Computed values

diamond cubic Si (space group Fd-3m), interstitial Ta, charge +2, spin 3/2, about Td symmetry, nucleus: Si with 4 Si at 2.34 to 2.36 Å, 4.83 Å from the atom with the most spin, mean of 4 alike by HSE06 (remark: sensitive to the k-mesh; rough, as it's sensitive to the k-mesh; the isotropic part lacks core polarization) -> isotropic ²⁹Si hyperfine parameter A_iso -9.02 MHz, axial spin-dipolar term b of the ²⁹Si A-tensor (A∥ = a_iso + 2b) -1.26 MHz
5-layer stack of BN in Ab Ca Ab Ca Ac stacking, sites lettered from the bottom, anions in capitals by r2SCAN+rVV10 (remark: not checked against measurements) -> VB maximum position w.r.t. the vacuum above the slab (at 0.95 of the Γ→K segment) -6.095 eV, projected weight of the highest-energy valence band state on layer 1 from the bottom 0.00 %, projected weight of the highest-energy valence band state on layer 2 from the bottom 0.00 %, projected weight of the highest-energy valence band state on layer 3 from the bottom 1 %, projected weight of the highest-energy valence band state on layer 4 from the bottom 38 %, projected weight of the highest-energy valence band state on layer 5 from the bottom 62 %
gas-phase reaction SiCl4(PMe3) → SiCl4 + PMe3 by PBE0-D3(BJ) -> d_reactant(Si-P), leaving ligand 2.394 angstrom, total Wiberg-Mayer bond order to the dissociating ligand 0.59, k_rel (relaxed force constant) of the bond undergoing dissociation 93 N/m, q_Bader(leaving ligand) in the reactant 0.15 e, electronic bond dissociation energy without fragment relaxation 173 kJ mol⁻¹
In-Ga-O in the amorphous phase (In:Ga at. ratio 1:2), O atom (bonded to 1 In and 2 Ga at 1.80 to 2.11 Å), defect-free, quenched sample 2 by LAK on r2SCAN geometries (remark: such values missed their lab check; a learned potential made the glass) -> ¹⁷O NMR quadrupolar coupling parameter C_Q -4.03 MHz
the reaction CH2CH* → CH2C* + H* on Rh(111) by RPBE//rev-vdW-DF2 (remark: not checked against measurements) -> ΔrE for separately adsorbed species -0.45 eV
H-transfer step from adsorbed CH₂CH to the Pt(111) surface, CH₂CH* → C₂H₂* + H* by rev-vdW-DF2 (remark: not checked against measurements) -> ΔrE for separately adsorbed species -0.02 eV
zinc-blende GeSi (space group F-43m), Sc on Ge's site by r2SCAN (remark: this charge state isn't settled) -> Sc–Si nearest-neighbour bond length for charge +1 2.58 angstrom, off-center distance of the Sc dopant, charge state +1 0.88 angstrom
process e⁻ + CF₃CH₂I → CF₃ + CH₂I⁻ (dissociative attachment, gas phase), parent molecule: 1,1,1-trifluoro-2-iodoethane by B2GP-PLYP-D3(BJ)//ωB97X-D3(BJ) (remark: not checked against measurements) -> reaction threshold energy from thermochemistry at 0 K 3.00 eV
cubic molybdenum (space group No. 229), substitutional Hf (Mo site) at the 1/2⟨111⟩ dislocation of screw character, Burgers vector 1/2⟨111⟩, line along ⟨111⟩, one defect per 8.1 Å of line by RPBE on PBEsol geometries (remark: the same calculation in r2SCAN missed its lab check in other metals) -> Eb to the dislocation, positive if attractive 0.09 eV
gas-phase dissociative electron attachment e⁻ + Hdmap → CH2NMe2 + CH3CHOH⁻, parent molecule: 1-dimethylamino-2-propanol by ωB97M-V//ωB97X-D3(BJ) (remark: not checked against measurements) -> reaction threshold energy from thermochemistry at 0 K 3.63 eV
m-Hf₀.₅Zr₀.₅O₂ (P21/c), clamped to the polar phase's (111) plane at -2% biaxial strain, in its own lowest orientation, one quasi-random Hf16Zr16O64 cell by r2SCAN (remark: not checked against measurements; the monoclinic phase is strongly distorted) -> smallest of the three pseudocubic lattice parameters 5.055 angstrom, intermediate-length cell edge in the pseudocubic setting 5.169 angstrom, length of the longest pseudocubic cell edge 5.372 angstrom
pyridine adsorbed on amorphous HfO2 with 6.7 F per nm², coverage 0.84 per nm², intact by ωB97M-V//r2SCAN+rVV10 (remark: not checked against measurements; one small patch, and a learned potential made the glass; the surface is metastable, as it has a lower form) -> binding energy to the surface (negative if bound) -1.77 eV